{"formula": "orthorhombic Cs2NaGaP2", "sg": "Ibam", "xc": "r2SCAN+rVV10", "mean Bader basin volume (Cs) [Å³]": 37.8, "mean Bader basin volume (Na) [Å³]": 9.5, "mean Bader basin volume (Ga) [Å³]": 15.0, "mean Bader basin volume (P) [Å³]": 35.7}